We ran r²SCAN on rubidium dichromate (space group C2/c, #15) and found that its shear modulus G is 9 GPa and its elastic modulus is 24 GPa.
We ran r²SCAN on Ba2Pt3 (space group Cmce, #64) and found that its formation enthalpy is -0.90 eV atom⁻¹.
We ran r²SCAN on Sr3Ni7N4 (space group Immm) and found that its resistivity × mean free path (ρλ) is 50.9 10⁻¹⁶ Ω m², its ρ_0λ along the optimal transport axis is 22.5 10⁻¹⁶ Ω m², its resistivity times electron mean free path along the axis where the product is largest is 698.9 10⁻¹⁶ Ω m² and its current spin polarization P (majority minus minority) is 0.00 %.
We ran r²SCAN on the (201) surface of Mn6FeCo (space group P4/mmm) and found that its specific surface energy is 1.97 J m⁻².